We ran strained cells' stresses (r²SCAN) on Cu2HfSe3 (C2/m) (temperature: 900, bands: hse06, carriers: holes, doping: 19) and found that its longitudinal elastic constant supplied to AMSET is 89 GPa. When the (10-10) surface plane of Tl2W3Te7I6 (P31m) is calculated with r²SCAN+rVV10, the ionisation energy is 5.25 eV.